{"formula": "SiC₃", "sg": "Imm2, orthorhombic", "case": "uniaxial strain ε = +2% along [100]", "xc": "DFT-PBEsol", "hole effective mass (harmonic mean over directions) [m_0]": 0.530, "strain-induced change in total energy [meV/atom]": 5.994, "σ (uniaxial, tension positive) [GPa]": 11.85}